First-principles data

formula & symmetry & method & remark & ω$_{max}$(Γ) [cm⁻¹] \\
\hline
V$_{2}$CrB$_{6}$ & P6/mmm & SevenNet-0 (machine-learned potential) & without LO-TO splitting & 929 \\
BaAg$_{2}$HfSe$_{4}$ & I222 & PET-MAD-S 1.6 (machine-learned potential) & without LO-TO splitting & 230 \\